zinc-blende Si0.5Ge0.5 [No. 216], interstitial C atom, an ordered alloy, charge -1, spin 1/2, about Cs symmetry, nucleus: Ge with 4 Si at 2.37 to 2.40 Å, 3.72 Å from the atom with the most spin, mean of 2 alike by hybrid DFT (HSE06) (remark: the isotropic part lacks core polarization) → principal HFCC A(⁷³Ge), smallest in magnitude -12.7 MHz, intermediate-magnitude principal value of the ⁷³Ge hyperfine tensor -13.1 MHz, principal component of A(⁷³Ge) with the largest absolute value -16.6 MHz